Computed values

The (10-11) surface of trigonal SrGe₂ (Ge-terminated, with Sr beneath) was studied in r2SCAN, where its surface energy equals 0.7 J/m^2.